Simulation summary

crystal	case	functional	remark	shortest bond from adsorbate Mo to surface Mo [Å]	shortest bond from adsorbate C to surface Mo [Å]	shortest bond from adsorbate H to surface Mo [Å]	longest C-C bond length within the adsorbate [Å]	longest Mo-C bond length within the adsorbate [Å]	longest Mo-H bond length within the adsorbate [Å]
MoH2Cp2 adsorbed on Mo(321) precovered with 1.8 (Cp) per nm²	slab cell with a surface area of 1.67 nm²	rev-vdW-DF2	an adsorbate's ring lies on the surface, and has nearly left its metal; an adsorbed state may be short-lived; it may split as it lands	2.88	2.14	1.95	1.52	2.38	2.07